Calculated properties

formula, system, method, remark, result
"one fluorine atom on free-standing monolayer hexagonal BN with a 21.8° tilt boundary made of pentagons and heptagons, with N–N bonds", "the relaxed defect's two sides differ, and one is called the upper, where it lands from above", HSE06-D3(BJ) on r2SCAN+rVV10 geometries, the gap may be that of the cell's other boundary, theoretical band gap at Γ for a periodic sheet of 96 atoms 1.65 eV
"single S atom on free-standing monolayer 1H-WSe2 with two Se vacancies, one per face, as close together as possible", where it lands, r2SCAN+rVV10, -, theoretical band gap at Γ for a periodic sheet of 79 atoms 1.35 eV
one P atom on free-standing pristine monolayer 1H-WSe2, at the transition state for passing through, r2SCAN+rVV10, bonds of the sheet break open, theoretical band gap at Γ for a periodic sheet of 81 atoms 0.32 eV